Calculated properties

1. Cs2EuCl4 (space group I4/mmm): r2SCAN+rVV10 number of electrons in occupied 3p states per Cl atom 5.6, occupied Cl 3p band center relative to the valence band maximum -5.27 eV